Simulation summary

With r2SCAN+rVV10 with HSE06 band edges, we obtain for the V_Bi defect in Ca₅Bi₃F [#140] (8h site at (0.34, 0.84, 0)) (remark: further charges may be stable) a (2+/1+) level relative to the valence band maximum of 0.05 eV, a (2+/1+) level's depth below the conduction band minimum of 0.38 eV, a (1+/0) level relative to the valence band maximum of 0.42 eV and a (1+/0) level's depth below the conduction band minimum of 0.01 eV.
Calculations on Sm on Hg's site in Mg2HgCdS4 [I-42m] with HSE06 (remark: 4f levels left out) yield a (1+/0) level relative to the valence band maximum of 2.55 eV and a (1+/0) level's depth below the conduction band minimum of 0.04 eV.
With r2SCAN with HSE06 band edges, we obtain for Ge on P's site in Cu4SiP8 [I41/a] (site 16f at 0.15 0.48 0.1) a (0/1-) level relative to the valence band maximum of 0.16 eV and a (0/1-) level's depth below the conduction band minimum of 1.76 eV.
Calculations on the Ni_Sn defect in Janus SnSeS with HSE06 yield a (2+/0) level relative to the valence band maximum of 0.32 eV, a (2+/0) level's depth below the conduction band minimum of 1.30 eV, a (0/1-) level relative to the valence band maximum of 1.07 eV and a (0/1-) level's depth below the conduction band minimum of 0.56 eV.
With DD-RSH-CAM, we obtain for the Mg_Tm defect in Tm₄O₄(BO₃)Cl [#14] (site multiplicity 4, Wyckoff letter e, coordinates 0.32 0.61 0.78) (remark: 4f levels left out) a (2+/1+) level relative to the valence band maximum of 1.59 eV, a (2+/1+) level's depth below the conduction band minimum of 6.48 eV, a (1+/1-) level relative to the valence band maximum of 2.28 eV and a (1+/1-) level's depth below the conduction band minimum of 5.79 eV.
With r2SCAN with HSE06 band edges, we obtain for the O_Te defect in wurtzite BeTe a (0/2-) level relative to the valence band maximum of 1.75 eV and a (0/2-) level's depth below the conduction band minimum of 1.16 eV.
Calculations on Ba vacancy in Ba2InGaO5 [Imma] with r2SCAN with HSE06 band edges (remark: further charges may be stable) yield a (1-/2-) level relative to the valence band maximum of 0.61 eV and a (1-/2-) level's depth below the conduction band minimum of 2.29 eV.
Calculations on Pd on Rb's site in Rb2Pd3Se4 [Fddd] with HSE06 yield a (1+/0) level relative to the valence band maximum of 0.10 eV, a (1+/0) level's depth below the conduction band minimum of 1.52 eV, a (0/1-) level relative to the valence band maximum of 0.77 eV and a (0/1-) level's depth below the conduction band minimum of 0.86 eV.
With HSE06, we obtain for Sn on N's site in spinel Sn3N4 [Fd-3m] a (3+/2+) level relative to the valence band maximum of 1.57 eV, a (3+/2+) level's depth below the conduction band minimum of 0.07 eV, a (2+/1+) level relative to the valence band maximum of 1.60 eV, a (2+/1+) level's depth below the conduction band minimum of 0.03 eV, a (1+/0) level relative to the valence band maximum of 1.64 eV and a (1+/0) level's depth below the conduction band minimum of 0.00 eV.
With r2SCAN with HSE06 band edges, we obtain for the V_Sn defect in kesterite-type Cu₂ZnSnS₄ a (2+/1+) level relative to the valence band maximum of 0.17 eV and a (2+/1+) level's depth below the conduction band minimum of 1.14 eV.
With r2SCAN with HSE06 band edges, we obtain for the V_Zn defect in BaZn₃Sn₄O₁₂ [#204] a (1-/2-) level relative to the valence band maximum of 1.27 eV and a (1-/2-) level's depth below the conduction band minimum of 1.68 eV.
Calculations on the V_Sr defect in Sr₂(CN₂)Cl₂ [#12] with HSE06 yield a (0/2-) level relative to the valence band maximum of 1.68 eV and a (0/2-) level's depth below the conduction band minimum of 3.79 eV.